Simulation summary

Within HSE, LiZrPtGa in F-43m (+3% biaxial strain in the (001) plane) is found to have a computed VBM–CBM gap of 1.6 eV. Cu$_2$La$_2$Zn in Immm, no. 71 was studied in GGA-PBEsol, where its computed VBM–CBM gap equals 0.0 eV. KNa2H3F6 in C2/m was studied in HSE, where its computed VBM–CBM gap equals 9.0 eV. Within HISS, Al$_5$AsBi$_2$P$_2$ in I$\bar{4}$m2, no. 119 (on the lattice of Al5P2AsSb2) is found to have a computed VBM–CBM gap of 1.1 eV.